First-principles data

[r²SCAN] cubic HfC (Fm3̄m, #225), Geᵢ diffusion: net Bader charge of the Ge atom in the transition state = 0.45 e, magnetic moment of Ge at the transition state = 0 μ_B, relaxation volume at the saddle point = 22.6 Å3, shortest Ge-C interatomic distance at the saddle point = 1.84 Å, shortest Ge-Hf interatomic distance at the saddle point = 2.26 Å
[PBEsol on HSE06 geometries] 4H-SiC (P6₃mc, #186), pair made of Sc replacing Si and vanadium replacing Si, 4H polytype, charge +1, spin 1/2, on the quasi-cubic site of Si and the quasi-cubic site of Si, about C1 symmetry, nucleus: Si with 4 C at 1.86 to 1.88 Å, 1.86 Å from the atom with the most spin, mean of 2 alike (remark: the isotropic part lacks core polarization): ²⁹Si isotropic hyperfine coupling constant = 14.2 MHz, anisotropic part b of the silicon-29 hyperfine interaction (where A∥ = a + 2b) = -0.66 MHz
[rev-vdW-DF2 with HSE06 band edges] Bi3SbTe6 (R-3m), Br on Te's site, an ordered alloy, on the 3a site with 6 Bi neighbours at a mean 3.26 Å, with the pure elements as reservoirs (remark: not checked against measurements): defect formation energy E^f for a mid-gap Fermi level = -0.55 eV, thermodynamically stable charge state at EF = E_VBM + Eg/2 = 1 e
[HSE06-D3(BJ)//r²SCAN+rVV10] ZnF₂ (110), ligand transfer F* + AlCl2(CH3) → Cl* + AlFCl(CH3), which hands Cl to a top Zn atom (originally bonded to 5 F), 1.65 nm² cell (remark: not checked against measurements): energy of the lowest-energy bound state located relative to the separated reactants = -3.16 eV, reaction energy from the most strongly bound state found to the separated products = 2.69 eV
[ωB97M-V//r²SCAN+rVV10] amorphous HfO₂ with 6.7 F/nm², etch step *HfF4 + HF(g) → *HfF4-F + H (on 1 O), where F is shared with Hf (HF splitting its H-F bond), at a site where one Hf atom starts bonded to O at 1.96, O at 2.03, O at 2.03, F at 2.16, F at 2.18, F at 2.25, F at 2.43 Å, 1.19 nm² cell (remark: not checked against measurements; a barrierless path may exist; a higher saddle may lie on the way; one patch of a glass that a learned potential made; one site of one small amorphous model; the saddle covers only a later part of the step; the surface is metastable, as it has a lower form): activation energy from the adsorbed state = 0.26 eV, ΔETS (relative to the separated reactants) = -0.77 eV
[binary-encounter-Bethe (BEB) theory on G0W0 levels//ωB97X-D3(BJ)] gaseous CCl4, name: carbon tetrachloride (remark: not checked against measurements): rate coefficient for ionization by electron impact (Maxwell–Boltzmann distribution, k_BT_e = 2 eV) = 2.3e-16 m³/s, rate coefficient for ionization by electron impact (Maxwell–Boltzmann distribution, k_BT_e = 3 eV) = 2.4e-15 m³/s, rate coefficient for ionization by electron impact (Maxwell–Boltzmann distribution, k_BT_e = 5 eV) = 1.8e-14 m³/s, rate coefficient for ionization by electron impact (Maxwell–Boltzmann distribution, k_BT_e = 10 eV) = 1e-13 m³/s
[PBEsol] the asymmetric 61.9° grain boundary (1 -5 5)/(-7 -1 1) (Σ17) in A15 Mo3Si (remark: not checked against measurements): grain boundary energy (γgb) = 1.85 J m-2
[r²SCAN] A-La₂O₃, pair made of Ge replacing La and N replacing O, charge +2, on the O site with 4 La at 2.37 to 2.45 Å: Bader charge on a single La atom at 3.3 Å from the defect centre = 2.12 e, Bader charge on a single La atom at 3.4 Å from the defect centre = 2.09 e, Bader charge on a single O atom at 3.5 Å from the defect centre = -1.38 e, Bader charge on a single O atom at 3.6 Å from the defect centre = -1.38 e, Bader charge on a single O atom at 3.7 Å from the defect centre = -1.44 e, Bader charge on a single La atom at 3.9 Å from the defect centre = 2.11 e
[RPBE on rescaled rev-vdW-DF2 geometries] near-surface diffusion of N deeper into Ni/Si-terminated NiSi(010), axes b < a < c, the most weakly bound atom of an adsorbed layer of 5.2 N atoms/nm² (3 per cell), with the others left on the surface, from its most stable site on the surface to that up to 2.15 Å deep (remark: not checked against measurements): overall activation barrier Ea (not ZPE-corrected) = 2.38 eV
[LDA] polar orthorhombic (Pca21) Hf0.5Zr0.5O2 with Sc on 3.12% of the cation sites and H on 1.56% of the anion sites, stress-free, one quasi-random Zr16Hf15ScO63H cell (remark: not checked against measurements): a-axis lattice constant = 5.192 Å, b lattice parameter = 4.996 Å, unit-cell dimension along the c axis = 5.016 Å
[PBEsol at r²SCAN's lattice] InP, pair made of B replacing In and H in an interstitial position, charge +1, C3v symmetry, local vibrational mode: the highest of 10, mainly a stretch of P-H: harmonic wavenumber for a supercell of 64 lattice sites with single-k-point sampling = 2197 cm-1
[RPBE on r²SCAN geometries] IrAl (Pm-3m), Y migration by the vacancy mechanism, on Al's site, paired with a vacancy of Al (remark: not checked against measurements; activation energies built on it missed their lab check): migration energy for three-dimensional diffusion = 2.01 eV, highest saddle-point energy for solute jumps, relative to the most stable solute–vacancy pair = 2.01 eV
[PBEsol at r²SCAN's lattice] monoclinic ZrO₂, pair made of Al replacing Zr and N replacing O, charge +3, at a 3-fold site of O, C1 symmetry: shortest defect bond length d_N-O from a single-k-point calculation in the 72-site supercell = 1.305 Å, mean bond length d_Al–O from the defect Al to its 3 nearest O atoms (72-atom host supercell, 1×1×1 k-mesh) = 1.855 Å
[PBEsol on rescaled r²SCAN geometries] hexagonal VSi₂ (P6₂22, #180), V_Si–P complex, P next to 5 V and 9 Si, including the vacancy's formation, P taken from PH3 with release of H2, removed Si referred to the pure element (remark: not checked against measurements): energy of solution ΔE_sol (ZPE not included) = -0.19 eV, E_sol incl. r2SCAN ZPE = -0.37 eV
[HSE06] diamond cubic Si (Fd-3m), Zn on Si's site next to interstitial Cr, charge -1, spin 5/2, about C3v symmetry, nucleus: Si with 4 Si at 2.36 Å, 4.59 Å from the atom with the most spin, mean of 3 alike (remark: the isotropic part lacks core polarization): ²⁹Si isotropic hyperfine coupling constant = -3.57 MHz, anisotropic part b of the silicon-29 hyperfine interaction (where A∥ = a + 2b) = -0.19 MHz
[HSE06 on r²SCAN geometries] a-InGaZnO₄ (cooling rate 3 K/ps), O atom (bonded to 1 In, 1 Ga and 2 Zn; 2.54 Å from the defect) at an O vacancy (charge +2; the missing O was bonded to 2 Ga and 2 Zn; nearest metals Ga at 2.1 Å, Zn at 2.2 Å, Zn at 2.3 Å, Ga at 2.4 Å and In at 3.4 Å) (remark: such values missed their lab check; a learned potential made the glass): NQCC C_Q for ¹⁷O = 0.91 MHz
[HSE06] cubic Y₂O₃ (Ia3̄, #206), pair made of an O vacancy defect and an Y vacancy defect, charge 0, spin 1/2, on the Y site with 6 O at a mean 2.28 Å, about C1 symmetry, nucleus: O with 3 Y at 2.12 to 2.22 Å, 3.28 Å from the atom with the most spin (remark: this charge is never the stable one): ¹⁷O Fermi contact term = -2.75 MHz, axial component of the ¹⁷O hyperfine tensor, (A∥ − A_iso)/2 = -3.46 MHz, integrated spin magnetization in the atom's Voronoi volume = 0.020 electrons, p-orbital spin population in the atom's PAW sphere = 0.018 electrons
[r²SCAN] amorphous In-Ga-O with In:Ga = 1:1, Ga atom (bonded to 5 O; 3.35 Å from the defect) at interstitial H (charge -1; as a hydroxyl; nearest metals In at 2.5 Å, In at 2.5 Å, In at 2.6 Å, In at 2.8 Å and Ga at 3.0 Å) (remark: not checked against measurements; a learned potential made the glass; metals trap two of the electrons, and in HSE06 such forms are almost never as stable as charge +1; includes a lasting rearrangement of the glass; without the cell's charged background, about 0.2 eV higher per unit of positive charge; with the core hole its sign may differ): initial-state Ga 1s binding energy relative to the average for gallium in the defect-free film = -0.16 eV, Ga 1s binding energy shift in the initial-state approximation, relative to the same atom without the defect = 0.13 eV
[r²SCAN] extra Pb atom in OSG (SiCOH) in which one quarter of the bridges are CH₂, charge 0, mean over cells (remark: the glass is a bond-switching model): Bader atomic charge of Pb at the TS of the hop = 0.68 e, total spin moment at the transition state (TS) of the hop = 0.0 μ_B, dNN(Pb) at the migration transition state = 1.91 Å, strain energy of the glass at the transition state of migration = 3.13 eV
[r²SCAN] β-Ga₂O₃, pair made of Be replacing Ga and Li in an interstitial position, in its lowest form at each charge (remark: not checked against measurements): Ω_rel at q = 0 = 1.2 Å3, slope of the defect formation energy versus biaxial strain in the (001) plane (tensile positive) for charge state 0 = -2 meV/%, strain coefficient of the formation energy for uniaxial stress along [100], tension positive, charge state q = 0 = -89 meV/%
[BEEF-vdW on rescaled rev-vdW-DF2 geometries] atomic fluorine occupying a subsurface interstice of the stepped Mo(321) facet, the most weakly bound atom of an adsorbed layer of 10.8 F atoms/nm² (6 per cell), with the others left on the surface, most stable site 2.15 to 4.3 Å deep (remark: the same calculation in rev-vdW-DF2 missed its lab check on pure metals): energy difference ΔE with respect to F at the surface adsorption site = 5.25 eV
[r²SCAN] amorphous oxide with a metal composition of In:Ga:Zn = 5:1:3, In atom (bonded to 5 O; 3.26 Å from the defect) at interstitial H (charge +1; as a hydroxyl; nearest metals Zn at 2.3 Å, Zn at 2.4 Å, Zn at 2.6 Å, In at 2.8 Å and Zn at 3.0 Å) (remark: not checked against measurements; a learned potential made the glass; without the cell's charged background, about 0.2 eV higher per unit of positive charge; with the core hole its sign may differ): initial-state In 1s binding energy relative to the average for indium in the defect-free film = -0.17 eV, In 1s binding energy shift in the initial-state approximation, relative to the same atom without the defect = 0.13 eV
[RPBE on r²SCAN geometries] hexagonal MoP (P6̄m2, #187), Hf replacing Mo (remark: not checked against measurements): Hf impurity formation energy, referenced to bulk Hf and bulk Mo = -0.53 eV
[rev-vdW-DF2] OH-terminated α-cristobalite SiO₂(101) with 4.9 single Si-OH groups per nm², band of the bend of CH bonded to two C and Mg (the 3rd highest in wavenumber of 4 such; 2 modes per cell) at the reacting site after the step O-SiMe3* + MgCp2 → O-Mg(C5H5)* + Si(C5H5)Me3 (earlier: SiMe3(NMe2) binds at O-H and loses NMe2 as HNMe2), 1.6 nm² cell (remark: such values missed their lab check in r2SCAN+rVV10; the product may have lower forms): intensity-weighted centroid of the harmonic frequencies = 850 cm-1
[r²SCAN with a full core hole] amorphous In-Ga oxide (In:Ga = 2:1), O atom (of a hydroxyl; neighbours In at 2.20 Å (which has 6 O), In at 2.20 Å (7 O), In at 2.48 Å (6 O); H at 0.989 Å; 0.99 Å from the defect) at interstitial H (charge +1; as a hydroxyl; nearest metals In at 2.5 Å, In at 2.6 Å, Ga at 2.6 Å, In at 3.0 Å and In at 3.3 Å), 1 eV broadening, energy scale calibrated to ZnO's measured peak (remark: such values missed their lab check; a learned potential made the glass): onset energy of the oxygen K-edge NEXAFS spectrum at the 0.25 Mb level = 533.36 eV, centroid energy of the O K-edge absorption spectrum between 528 and 548 eV = 539.24 eV, position of the 1st of 3 absorption peaks at the O K edge = 534.9 eV, hν at the 2nd of 3 O K-edge absorption maxima = 536.7 eV, energy of the 3rd of 3 peaks in the O K-edge XAS spectrum = 538.4 eV
[r²SCAN] tetragonal Pt₂Si (I4/mmm, #139), freestanding nanowire (growth direction [110], diameter 0.46 nm), 6 atoms per repeat, as Pt4Si2 (remark: this method missed its lab check on elements' work functions; partly reconstructed from the ideal cut): WF = 4.70 eV
[LC-ωPBE-D3(BJ)/SMD//B3LYP-D4] Si–O bond scission by water in the low-k SiOCH cluster model Si(CH₃)(OH)₂–OH under aqueous conditions, 3 further explicit waters, in pure water, associative path (remark: this method missed its lab check; the change with temperature is unreliable): log₁₀(k_TST/s⁻¹) per bond (pure H₂O, 80 °C) = -5.9, log₁₀(k_TST/s⁻¹) per bond (pure H₂O, 160 °C) = -4.1
[DD-PBE0 on HSE06 geometries] MgO (Fm-3m), Na on Mg's site next to Na on Mg's site, charge -1, spin 1/2, about C2v symmetry (remark: HSE06, which gave the structure, may spread the hole too far): summed spin population Σρ(Mg) = -0.02 electrons, summed spin population Σρ(Na) = 0.01 electrons, summed spin population Σρ(O) = 1.01 electrons
[r²SCAN] tetragonal Mo₂N (I4₁/amd, #141), Ptᵢ diffusion: net Bader charge of the Pt atom in the transition state = -0.99 e, magnetic moment of Pt at the transition state = 0 μ_B, relaxation volume at the saddle point = 26.0 Å3, shortest Pt-Mo interatomic distance at the saddle point = 2.26 Å, shortest Pt-N interatomic distance at the saddle point = 2.37 Å
[transition-state theory on HSE06-D3(BJ)//r²SCAN+rVV10 with a ωB97M-V cluster correction] Si0.5Ge0.5(100)-(2×1), with one H on each dimer atom, etch step (*Ge)2(*SiH)Ge• + CHF3(g) → (*Ge)2(*SiH)GeF + CHF2(g) (the dangling bond taking F from CHF3), 1.22 nm² cell (remark: r2SCAN+rVV10 missed its lab check on barriers; one random arrangement of the alloy; semilocal DFT tends to lower or remove radicals' barriers): log10 reaction rate (s⁻¹ per free site, from gas, 1 Torr, 25 °C) = -25.8, log10 reaction rate (s⁻¹ per free site, from gas, 1 Torr, 250 °C) = -13.4, log10 reaction rate (s⁻¹ per free site, from gas, 1 Torr, 600 °C) = -6.5, log10 of the rate constant in s⁻¹ for reaction from the adsorbed state at 25 °C = -17.8, log10 of the rate constant in s⁻¹ for reaction from the adsorbed state at 250 °C = -4.6
[r²SCAN+rVV10//rev-vdW-DF2] surface reaction CHNC(CH₃)NC_ads → CH₃C(N)NC_ads + CH_ads at the Al/Ru-terminated (110) surface of RuAl (remark: not checked against measurements; the slab's lower magnetic state isn't used): ΔEr (each adsorbed species calculated separately) = -0.35 eV
[HSE06] β-Si3N4 (P63/m), B on Si's site next to Si on N's site, charge +1, spin 1/2, on the N site with 3 Si at a mean 1.73 Å, about C1 symmetry, nucleus: B with 3 N at 1.51 to 1.55 Å and 1 Si at 2.17 Å, part of the defect, 2.17 Å from the atom with the most spin: CQ(¹¹B) = 1.80 MHz, EFG asymmetry parameter η = 0.26, integrated spin magnetization in the atom's Voronoi volume = 0.145 electrons, net s-electron spin within the atom's projector augmented-wave sphere = 0.002 electrons, p-orbital spin population in the atom's PAW sphere = 0.058 electrons